1. Ac3N2 (Fddd): r2SCAN+D4 average volume per atom 25.2 A^3/atom
2. Cu2BeGeS4 (I-4), elements: Cu and Ge: r2SCAN meta-GGA minimum Cu/Ge site-exchange energy 2.83 eV
3. cadmium zinc selenide CdZn3Se4 (P-43m): r2SCAN+rVV10 Eb (hydrogenic donor) 18.5 meV, effective Bohr radius of a hydrogenic donor 40.6 Å, effective static dielectric constant seen by a point charge 9.6
4. chromium molybdenum oxide CrMoO4 (Cmmm): r2SCAN meta-GGA (remark: with most of the surface rearranged) crystal elongation from the Wulff construction 1.19, flatness of the minimum-surface-energy crystal shape 1.26, Wulff area fraction of the main facet family 33 %, sphericity (Wulff construction) 0.90
5. hafnium aluminum germanide HfAl2Ge (I4/mmm): r2SCAN+rVV10 calculated band gap 0.00 eV
6. Sr3Au4Al4 intermetallic (Immm): r2SCAN meta-GGA magnetic moment 0.00 μB per atom
7. zinc chromium hafnium oxide Zn15CrHf16O48 (P1): r2SCAN meta-GGA enthalpy of formation -2.87 eV per atom
8. La3Cu3Bi4 intermetallic (I-43d): r2SCAN meta-GGA (remark: with spin-orbit coupling) energy relative to competing phases 44 meV atom⁻¹
9. Cu3PSe2S2 (Pmn21), B_P: the study of a defect (r2SCAN, against HSE06's band edges) E_form (mid-gap Fermi level, growth conditions favoring the defect) 0.17 eV
10. chalcopyrite LISe, (110) face: the study of adsorption in HSE06+D4 (starting from r2SCAN+rVV10's structures) CO adsorption energy (HSE06+D4) -0.37 eV
11. Mg2RuZn3 intermetallic (R-3m): r2SCAN meta-GGA theoretical density 6.09 g cm⁻³, energy relative to competing phases -78 meV atom⁻¹, E_coh 2.59 eV per atom, DOS(EF) 0.33 per eV per atom
12. Re3Se7Br7 (P31c), As_Se: r2SCAN+rVV10, against HSE06's band edges depth of the defect's deepest level from the nearer band edge 0.73 eV, donor energy level below the bottom of the conduction band 1.83 eV, acceptor ionization energy 0.73 eV, classical barrier for nonradiative carrier capture 1.81 eV, photon energy at the acceptor emission maximum 1.19 eV
13. rock-salt zirconium mononitride (Fm-3m), (100) face: RPBE (remark: on (100), C next to Zr, H to N) RPBE energy of CH4 fragments coadsorbed on neighboring sites 1.36 eV
14. Sr2Al2SiO7 (P21): r2SCAN+rVV10 shear elastic modulus 58 GPa, Young's modulus E 147 GPa
15. In8As7P (F-43m), Mn_i: r2SCAN+rVV10 Eb of one added Mn atom -2.13 eV, relaxation volume of one Mn interstitial 25.7 Å³, total magnetic moment of the cell with one extra Mn atom relative to the pristine cell 4.59 Bohr magnetons
16. W6Fe7 intermetallic (R-3m), (01-12) face: r2SCAN meta-GGA work function Φ 4.54 eV
17. Na2Sc2B2TeO10 (P21/c), Si_B: the study of a defect in HSE06 (on r2SCAN's structures) defect acceptor charge transition level (CTL) relative to EV from the HSE06 hybrid functional 3.39 eV, distance of the deepest charge transition level from the closer band edge, calculated with HSE06 1.88 eV, HSE06 donor transition level of the dopant below the conduction-band minimum 1.88 eV
18. lithium bismuth sulfide LiBiS2 (R-3m), (0001) face: r2SCAN+rVV10 surface energy γ 0.46 J m-2
19. lanthanum gallium zirconium oxide La3Ga5ZrO14 (P321): r2SCAN meta-GGA magnetic moment 0.00 μB per atom
20. zirconium tantalum nitride Zr3TaN4 (R-3m), (01-18) face: r2SCAN meta-GGA (remark: on (01−18), nearest to N and Ta) r²SCAN barrier height ΔE‡ for dissociating adsorbed NH3 0.83 eV, energy of dissociatively adsorbed NH3 with adjacent fragments, using the r²SCAN functional -0.29 eV, r2SCAN TS energy for NH3 dissociation relative to the gas-phase molecule and clean surface -0.088 eV
21. ZrSbH (P-6m2): r2SCAN meta-GGA B0 113 GPa
22. barium magnesium silicide Ba2Mg3Si4 (C2/m): r2SCAN meta-GGA shear elastic modulus 42 GPa, Young's modulus E 100 GPa
23. NaErP2S6 (P-1): HSE06 hybrid DFT (remark: 4f levels left out) calculated smallest valence-to-conduction band separation at the same k-point 3.62 eV, calculated Eg (with SOC) 3.56 eV
24. Hf4TlC3 (P63/mmc): r2SCAN meta-GGA crystal elongation from the Wulff construction 1, flatness of the minimum-surface-energy crystal shape 1.06, Wulff area fraction of the main facet family 42 %, Wulff-averaged surface energy 2.078 J m-2, energy of formation for a particle 5 nanometres in size -0.664 eV per atom, sphericity (Wulff construction) 0.90